When an As vacancy near the interface of pseudomorphic Al0.25Ga0.75As on GaAs(001) (9.2 Å into the GaAs from interface 1, at a site bonded to 4 Ga) is calculated with HSE (remark: one site in one model; one charge is only metastable; this method missed its lab check), the transition level above valence band of Al0.25Ga0.75As (+2/+1) is -0.09 eV and the transition level below conduction band of Al0.25Ga0.75As (+2/+1) is 1.66 eV.